Calculated properties

Task: estimate the DFT-HSE06 result for N_i in an m-HfO2(010) stack between TiN(001) electrodes with 7.5 O/nm² in excess (9.4×10¹³ defects/cm² in the electrode's outermost atomic layer at interface 1) (remark: one site in one model).
Answer: Q_Bader(N) -1.01 e

Q: What does DFT-PBEsol give for interstitial N in a stack of orthorhombic Hf0.5Zr0.5O2 between W(001) electrodes with 6.0 more O per nm² (7.5×10¹³ defects/cm² in the electrode's outermost atomic layer at interface 1) (remark: one site in one model)?
A: The Q_Bader(N) is -1.42 e.

Q: What does DFT-r2SCAN give for N_O in normal spinel MgAl2O4?
A: The net atomic charge of N from Bader analysis, defect charge state +4 is 0.01 e, the net atomic charge of N from Bader analysis, defect charge state +3 is -0.45 e, the net atomic charge of N from Bader analysis, defect charge state +2 is -0.77 e, the net atomic charge of N from Bader analysis, defect charge state +1 is -1.13 e, the net atomic charge of N from Bader analysis, defect charge state 0 is -1.81 e and the net atomic charge of N from Bader analysis, defect charge state -1 is -2.43 e.

Task: estimate the DFT-r2SCAN result for N_P in B3 AlP.
Answer: net atomic charge of N from Bader analysis, defect charge state 0 -2.43 e